[r²SCAN] La3Rh7Sn2 in R-3m: Sn 5s PDOS per atom integrated over occupied states = 1.3, centroid of the occupied Sn 5s PDOS (E_F = 0) = -8.26 eV, Sn 5p PDOS per atom integrated over occupied states = 2.5, centroid of the occupied Sn 5p PDOS (E_F = 0) = -3.85 eV
[r²SCAN] Sc5Ir4Si10 in P4/mbm: DOS at the Fermi level (SOC included) = 0.38 per eV per atom, atomization energy per atom with SOC = 5.74 eV per atom